Computed values

A Li dopant on a Zn site paired with a vacant In site (LiZn–VIn) in InGaZnO4 (space group P2/m, #10) (with an ordered cation distribution, In sublattice site surrounded by 6 O at 2.19 Å on average, net spin moment 1 μB when the charge is -1 and 2 μB when it is -2, in a metastable geometry when it is -1) was studied in HISS (remark: may be a broken-symmetry spin state; one charge is never the lowest (negative U); this method missed its lab check), where its (2-/-) thermodynamic transition level above the valence band edge equals 1.41 eV and its (2-/-) thermodynamic transition level below the conduction band edge equals 2.63 eV.

CH3C(O)CHCHCHCH* → CH3C(O)CHCHCHC* + H* on Rh(211) was studied in optB88-vdW//rev-vdW-DF2 (remark: not checked against measurements), where its Δ_rE for separately adsorbed species equals -0.56 eV.

atomic Cl adsorbed on Si-terminated C49-TiSi2(021) (axes a < c < b) was studied in rev-vdW-DF2 (remark: this method missed its lab check), where its ΔE_ads (negative for stable adsorption) equals -3.77 eV and its ΔE_f [HCl(g)/H2(g) reference] equals -1.50 eV.

an extra Ru atom in porous organosilicate glass (SiCOH) with two methyl groups to three Si (charge +1, mean over cells) was studied in r2SCAN (remark: the glass is a bond-switching model), where its q_Bader(Ru) at the starting point of migration equals 0.78 e, its net spin moment at the initial site of the migration path equals 3 μ_B, its Ru nearest-neighbor distance before migration equals 2.15 angstrom and its distortion energy of the amorphous matrix in the initial state of migration equals 0.52 eV.

Within r²SCAN+rVV10, Ir adatom on free-standing 1H-WS2 monolayer with a WS_6 vacancy, one W removed with all six nearest S (as adsorbed, periodic sheet model with 74 atoms) is found to have a HOMO level, with the atom-side vacuum level as zero of -5.76 eV and a lowest unoccupied molecular orbital (LUMO) energy with respect to the vacuum on the atom's side of the sheet of -5.53 eV.

A Mg dopant on an Al site paired with a vacant N site (MgAl–VN) in AlN (minimum-energy configuration at every charge state) was studied in HSE06 (remark: not checked against measurements), where its lowest principal elastic dipole moment at charge 0 (positive sign: defect expands the lattice) equals 2.3 eV, its middle principal value of the elastic dipole tensor P_ij at q = 0 (positive = expands the crystal) equals 3.9 eV and its largest eigenvalue of the defect force-dipole tensor at charge 0 (positive when the defect expands the lattice) equals 4.6 eV.

a 3-atom aluminum nucleus on the clean GaN(10-10) surface (most stable of the structures adsorbed flat) was studied in r²SCAN+rVV10 (remark: the program warned about an electronic state), where its smallest Al-Al separation within the cluster equals 2.65 angstrom, its nearest-neighbour distance to surface N equals 1.94 angstrom, its net spin magnetization of the cluster by Hirshfeld partitioning equals 0.5 μ_B and its adhesion energy of the cluster to the support, without cluster relaxation energy (positive = attractive) equals 7.13 eV.

Within optB86b-vdW on r²SCAN geometries, a W dopant on a Ta site (WTa) in TaSi2 (space group P6222, #180) (remark: not checked against measurements) is found to have an E_sol(W), μ_W = E_bulk(W), μ_Ta = E_bulk(Ta) of 0.68 eV.

the reaction SiClF* → SiF* + Cl* on Ru/Si-terminated CsCl-type RuSi(110) was studied in r²SCAN+rVV10//rev-vdW-DF2 (remark: the same calculation in rev-vdW-DF2 missed its lab check), where its reaction barrier measured from the adsorbed reactant equals 0.64 eV.

Within RPBE//rev-vdW-DF2, the reaction CH3CH(CH2)NC* → CH3C(CH2)NC* + H* on Ni(111) (remark: not checked against measurements) is found to have a Δ_rE for separately adsorbed species of 0.01 eV.

Within rev-vdW-DF2, substitutional Rh at the Al site 2.2 Å below the Al/Ir-terminated IrAl(110) surface (remark: this method missed its lab check on pure metals) is found to have an E_f(Rh_Al) with respect to solid Rh and Al of 3.01 eV and an energy change on moving the impurity to this site from an equivalent site 4.4 Å below the surface of -0.36 eV.

Within r²SCAN+rVV10, AlN (wurtzite), Zn content 8.33% and Si content 8.33% of cation sites ((0001) epitaxial film, biaxial strain of -1%, alloy modelled by one Al40Zn4Si4N48 SQS, spatially uniform P reversal passing through hexagonal BN-like layers) (remark: not checked against measurements) is found to have a polarization reversal barrier of 532.0 meV per formula unit, an energy of the switched state referenced to the as-built state, dopants staying on the same sites of 0.7 meV per formula unit and a spontaneous polarisation along c, taken as half the switched charge of 141.2 μC cm⁻².